Computed values

According to r²SCAN, cleavage on the (111) plane of TiO2 in P42/mnm (rutile-type structure, a corrugated cut whose sides interlock by 0.24 Å, with O outermost on both sides) (remark: not checked against measurements; this cut was chosen for its relaxed work, and a flat one may break fewer bonds) has a peak traction (in rigid separation) of 40.4 GPa and an opening at the peak traction of 0.52 Å.